Simulation summary

low quartz (silicon dioxide), Li_{i}-Ge_{Si} complex, charge 0, spin 1/2, about C1 symmetry, nucleus: O with 2 Si at 1.61 Å, 3.35 Å from the atom with the most spin; r2SCAN on HSE06 geometries (remark: this charge is never the stable one; in a test radical the isotropic part was over 25% off the all-electron value); isotropic ¹⁷O HFCC: -18.7 MHz; anisotropic ¹⁷O hyperfine coupling constant b (A∥ = a + 2b): -1.93 MHz
amorphous oxide of In and Ga in the atomic ratio 1:5, O atom (bonded to 3 Ga at 1.93 to 1.99 Å), quenched sample no. 8, free of defects; r2SCAN with semicore states (remark: such values missed their lab check; a learned potential made the glass); ¹⁷O quadrupole coupling C_Q (eQV_zz/h): 4.22 MHz
HfO2 (polar orthorhombic Pca2₁) doped with In on 6.25% of the cation sublattice and charge-balanced by vacancies on 1.56% of O sites, (001) epitaxial film, biaxial strain of +2%, alloy modelled by one Hf30In2O63 SQS, spatially uniform switching by oxygen transit through the metal planes, via Pbcm; r2SCAN+rVV10; volume per cation site at the transition state: 33.28 Å^3; calculated energy gap (at the transition state): 3.7 eV
step MoF6* + H* -> MoF5* + HF* on Si-terminated tetragonal MoSi2(112) at 7.3 H per nm² precoverage, lateral cell area: 1.24 nm²; optB88-vdW//rev-vdW-DF2 (remark: the same calculation in rev-vdW-DF2 missed its lab check on clean surfaces' barriers; the layer rearranges into a higher form than its reference, and a lower one may exist; a ligand has nearly left the adsorbed molecule; a lower path, on which other bonds change too, may exist); transition-state energy relative to the separately adsorbed reactants: 2.64 eV
amorphous oxide of In and Ga in the atomic ratio 2:1, O atom (neighbours Ga at 1.88 Å (which has 4 O), In at 2.18 Å (5 O), In at 2.19 Å (6 O), In at 2.22 Å (5 O); 3.11 Å from the defect) at interstitial H (charge -1; as H on metal; nearest metals In at 1.9 Å, In at 2.3 Å, Ga at 3.0 Å, Ga at 3.1 Å and In at 3.2 Å); HSE06 on r2SCAN geometries (remark: such values missed their lab check; a learned potential made the glass; usually not the lowest form at this charge); ¹⁷O quadrupole coupling C_Q (eQV_zz/h): -2.37 MHz; electric-field-gradient (EFG) asymmetry η: 0.70
fluorinated monoclinic HfO2(-111) with a surface F density of 18.3 × 10¹⁴ cm⁻², Cl atom (bonded to Zr; one of 3 alike) of intact adsorbed ZrCl4, coverage = 0.76/nm2; r2SCAN ΔSCF on r2SCAN+rVV10 geometries (remark: not checked against measurements; the surface is metastable, as it has a lower form; partly dissociated, with a bond stretched by over 18%); Cl 2p3/2 BE shift (reference: Cl attached to Zr in ZrCl4 vapor): -1.35 eV; ΔBE_initial(Cl 2p3/2) vs. Cl bonded to Zr in ZrCl4(g): -0.40 eV; Cl 2p3/2 core-level shift minus its initial-state part, relative to Cl bonded to Zr in gas-phase ZrCl4: -0.95 eV
antimony-doped 2H-MoS2 (P63/mmc) at a doping level of 7.7×10²⁰ atoms/cm³ (2.08% S-site substitution), layered crystal in bulk form, neutral dopant superlattice, r2SCAN+rVV10 cell parameters of the undoped host, SOC excluded; HSE06 on r2SCAN+rVV10 geometries (remark: not checked against measurements; its carriers are neither clearly free nor bound); host-core-aligned shift of the valence band maximum (VBM) with doping: 0.123 eV; unfolded weight at the valence band edge E_v: 96 %; percentage contribution of antimony to the valence band maximum (VBM): 2.9 %; host-core-aligned shift of the conduction band minimum (CBM) with doping: 0.003 eV; spectral weight retained by the conduction band edge: 97 %; atom-projected weight of Sb at the conduction band edge E_C: 1.0 %
tetragonal lead titanium oxide, Au_{Pb} center; r2SCAN with HSE06 band edges (remark: spin-orbit coupling matters here, and is left out; less sure for a partly filled d or f shell; the host's gap is unsure; this method missed its lab check); transition level ε(+1/-1) measured from the VBM: 1.19 eV; transition level ε(+1/-1) measured down from the CBM: 1.86 eV
a shorted capacitor of wurtzite Al0.67Sc0.33N (0001) between Nb(111) electrodes, 8 cation planes thick, ordered alloy with zigzag chains of the rarer cation, bcc Nb strained to fit the film, abrupt single-domain model; RPBE on r2SCAN+rVV10 geometries (remark: not checked against measurements; the electrode is strained by up to 5.3%); internal electric field along the film normal (positive along the polarization): -1.3 MV/cm
β-Si3N4(0001) functionalized with NH2 at 6.0/nm² and NH at 6.0/nm², band of the scissor of CH2 bonded to C and N (mixed with the antisymmetric deformation of CH3 bonded to N; antisymmetric deformation of CH3 bonded to C; one mode per cell) at the reacting site after the step N-Hf(NH2)(NEtMe)2* + NH3 → N-Hf(NH2)2(NEtMe)* + HNEtMe (earlier: Hf(NEtMe)4 binds at N-H and loses NEtMe as HNEtMe, then NH3 replaces the grafted group's NEtMe with NH2, releasing HNEtMe), A_cell = 1.5 nm²; GGA-PBEsol (remark: not checked against measurements; the product may have lower forms; rough, from few k-points); total in-plane IR intensity per cell (both components added): 9.1 km/mol
zircon-type hafnium orthosilicate, Mn_{Si} center; r²SCAN; r_min(Mn–O), charge state q = 0: 1.75 Å; off-center distance of the Mn dopant, charge state 0: 0.00 Å; r_min(Mn–O), charge state q = -1: 1.82 Å; off-center distance of the Mn dopant, charge state -1: 0.00 Å; r_min(Mn–O), charge state q = -2: 1.90 Å; off-center distance of the Mn dopant, charge state -2: 0.00 Å
gaseous RhOF, name: fluorooxorhodium; binary-encounter-Bethe (BEB) theory on G0W0 levels//ωB97X-D3(BJ) (remark: not checked against measurements); total ionisation cross section σ_ion for 100 eV electrons: 8.47 Å²; total ionisation cross section σ_ion for 200 eV electrons: 7.39 Å²; total ionisation cross section σ_ion for 500 eV electrons: 4.71 Å²; total ionisation cross section σ_ion for 1000 eV electrons: 2.96 Å²
the reaction AlH2(hfac)* → AlH(hfac)* + H* on Al/Cu-terminated θ-CuAl2(101), hfac: hexafluoroacetylacetonate; harmonic transition-state theory on RPBE//rev-vdW-DF2 (remark: the barrier may be too low, as DFT didn't follow the whole path); log10 of the forward rate constant in s⁻¹ at 200 °C: 9.0; log10 of the forward rate constant in s⁻¹ at 300 °C: 9.8; log10 of the forward rate constant in s⁻¹ at 400 °C: 10.3; base-10 logarithm of the per-site reverse rate constant in s⁻¹ at 300 °C and unit coverages: 6.1; log10 of the reaction probability per incident gas molecule at 300 °C: -7.1
alpha-aluminium oxide (R-3c, no. 167), La_{Al}-C_{O} complex, charge -1, spin 1/2, about C1 symmetry, nucleus: O with 3 Al at 1.80 to 1.93 Å and 1 La at 2.19 Å, 4.26 Å from the atom with the most spin; HSE; isotropic ¹⁷O HFCC: -7.87 MHz; anisotropic ¹⁷O hyperfine coupling constant b (A∥ = a + 2b): -2.49 MHz; electric quadrupole interaction constant eQV_zz/h of O-17: 3.59 MHz; EFG asymmetry (V_xx − V_yy)/V_zz: 0.63; net unpaired spin inside the atomic Voronoi polyhedron: 0.014 electrons; N_s↑ − N_s↓ in the atom's PAW sphere: 0.001 electrons
Si(SiH3)3-Br + HF2⁻ (Si-Br cleavage in water, cluster model of halogen-etched Si), 4 additional explicit water molecules, 1 M etchant, associative mechanism; ωB97M-V/SMD//B3LYP-D4 (remark: this method missed its lab check; rough, as its top isn't a saddle); activation free energy at 25 °C (largest rise from the reactants or any earlier minimum): 16.3 kJ mol⁻¹; per-bond log10 TST rate (rate in s⁻¹) for 1 M etchant at T = 25 °C: 9.9
gaseous Fe(CO)4(PF3), name: tetracarbonyl(trifluorophosphine)iron; binary-encounter-Bethe (BEB) theory on G0W0 levels//ωB97X-D3(BJ) (remark: not checked against measurements); maximum total EI cross section: 21.1 Å²; electron energy at which the ionization cross section peaks: 104 eV
the reaction BH3* → BH2* + H* on Rh(111) precovered with 2.5 Me-amd per nm², 1.57 nm² cell, Me-amd: N,N'-dimethylacetamidinate; RPBE//rev-vdW-DF2 (remark: not checked against measurements); surface reaction energy ΔE, each adsorbate in its own cell: -0.19 eV
diffusion of the pair of substitutional Ti and a vacancy on Ni sites along the Σ5 (310)[001] symmetric tilt grain boundary in CsCl-type NiAl; r²SCAN (remark: not checked against measurements; a lower path may exist); migration barrier along [001]: 1.95 eV
Y,Ta-codoped polar orthorhombic HfO2 (Pca2₁) with 6.25% Y and 6.25% Ta on the cation sites, coherent with the (001) plane of the polar phase at -2% biaxial strain, in its own most stable orientation, one SQS supercell (Hf28Y2Ta2O64); r2SCAN+rVV10; cell volume per cation: 33.26 Å^3; σ_∥ (mean in-plane stress, tensile positive): -0.7 GPa
amorphous 1:1:2 indium-gallium-zinc oxide, O atom (bonded to 1 In, 1 Ga and 2 Zn; 2.70 Å from the defect) at an O vacancy (charge +2; the missing O was bonded to 2 In, 1 Ga and 1 Zn; nearest metals In at 2.3 Å, Zn at 2.5 Å, Ga at 2.8 Å, In at 2.8 Å and Ga at 3.0 Å); r²SCAN (remark: not checked against measurements; a learned potential made the glass; without the cell's charged background, about 0.2 eV higher per unit of positive charge; with the core hole its sign may differ); O 1s binding energy shift in the initial-state approximation, relative to the O mean in the pristine film: 0.86 eV; change in the atom's initial-state O 1s binding energy on introducing the defect: 0.48 eV
wurtzite-structure ZnS with 50% of its cation sites occupied by Cd, cell relaxed to zero stress, single Zn24Cd24S48 SQS, lowest-energy polarization inversion path found with no imposed uniformity, 48 f.u.; HSE06 on r2SCAN+rVV10 geometries (remark: not checked against measurements); polarization switching barrier: 65.1 meV per formula unit
AlN(10-10) surface with one NH2 bonded to each topmost Al atom and one H to each topmost N atom, reaction N-AlMe2* + NH2 → N-AlMe(CH2)* + NH3 (hydrogen abstraction by a radical; following N-H* + AlMe3 → N-AlMe2* + CH4; the grafted Al is bonded to one N and one NH2 of the surface), lateral cell size 0.93 nm²; transition-state theory on rev-vdW-DF2//r2SCAN+rVV10 (remark: not checked against measurements); log10 of the first-order rate constant in s⁻¹ for barrier crossing from the adsorbed state at 100 °C: 11.2; log10 of the first-order rate constant in s⁻¹ for barrier crossing from the adsorbed state at 200 °C: 11.5; log10 of the first-order rate constant in s⁻¹ for barrier crossing from the adsorbed state at 300 °C: 11.7; log10 of the first-order rate constant in s⁻¹ for barrier crossing from the adsorbed state at 400 °C: 11.9
GaP (gallium(III) phosphide), Zn_{Ga}-N_{P} complex, C3v-symmetric defect, net charge -1; PBEsol at r2SCAN's lattice; mean N–Ga distance over 3 neighbors of the defect N atom in a 64-site cell with one k-point: 2.014 Å
Ga-vacancy defect near the interface of a pseudomorphically strained Al0.5Ga0.5N epilayer on GaN(0001), Al0.5Ga0.5N side of interface 2, which is the N-polar (000-1) face of GaN, 3.5 Å in, 4 N nearest neighbours; HSE (remark: one site in one model; the defect moves or rebonds away from this site; this method missed its lab check); effective correlation energy U_eff at charge state +3: 0.98 eV